HSE06 run on thallium gallium fluoride (TlGaF6) (space group #148), lattice fixed to that of InGaF6 (remark: doubtful) finished: hole eff. mass (directional harmonic avg.) = 2.160 m_e
PBEsol run on GdAgOSe (space group #129) finished: hole eff. mass (directional harmonic avg.) = 0.392 m_e, largest single-site spin moment (m_max) = 6.770 μ_B